At the r2SCAN level, Y5Ta2O12 (C2/m) shows a net magnetic moment of 0.00 μB/atom.
At the r2SCAN level, Al2O2(TeO3) (P-1) shows a net magnetic moment of 0.00 μB/atom.
At the r2SCAN level, Ca5Ga6O14 (Cmc21) shows a net magnetic moment of 0.00 μB/atom.
At the r2SCAN level, Ta7B2C6 (P63/mmc) shows a net magnetic moment of 0.00 μB/atom.
According to r2SCAN, Co9GeSi2 (Pmmn) has a net magnetic moment of 1.09 μB/atom.
At the r2SCAN level, aluminum (Al) (P4132) shows a net magnetic moment of 0.00 μB/atom.
According to r2SCAN, Mg12C15H16Br24 (P3) has a net magnetic moment of 0.00 μB/atom.
At the rev-vdW-DF2 level, Na3LiPt4As4S8 (P1) shows a net magnetic moment of 0.00 μB/atom.
At the HSE06 level, CaCu2O4 (Pbcm) shows a net magnetic moment of 0.00 μB/atom.
At the r2SCAN level, Fe2Ga5Si (Pnnm) shows a net magnetic moment of 0.12 μB/atom.
At the r²SCAN+rVV10 level, GdIn16VAs6Se36 (P1) (remark: the magnetic order is undecided) shows a net magnetic moment of 0.08 μB/atom.
At the r2SCAN level, MnCo3Si4 (R3) shows a net magnetic moment of 0.25 μB/atom.
According to r²SCAN+rVV10, CrV2Te3 (Cmcm) (remark: the magnetic order is undecided) has a net magnetic moment of 0.00 μB/atom.
At the r²SCANh level, CuZn23O24 (C2/m) (remark: the magnetic order is undecided) shows a net magnetic moment of 0.02 μB/atom.
According to r2SCAN, W7TcSi2 (P4/mmm) has a net magnetic moment of 0.00 μB/atom.
According to r2SCAN, Tl2InTi15O12Te6 (Amm2) has a net magnetic moment of 0.00 μB/atom.